Computed values

Crystal, Space group, Method, Formation energy from the elements [eV/atom]
Ga3 In3 N4 Sb2, "P3m1, no. 156", r²SCAN, -0.04
Al1 Ga3 P2 Sb2, "Pm, no. 6", HSE06, -0.35
C4 Nb1 Si1 Ta2, "P3m1, no. 156", HSE06, 0.00
F6 K1 Na1 Sn1, "P312, no. 149", r²SCAN, -2.95
Ga1 Ge1 Sr1 Zn2, "I4mm, no. 107", MS-PBEl, -0.39
Al4 As1 P2 Sb1, "P3m1, no. 156", LDA, -0.41
Mo1 Zr3, "Immm, no. 71", HSE06, 0.02
Ag2 Ba1 In2 Mg1, "P-3m1, no. 164", r2SCAN+SOC, -0.34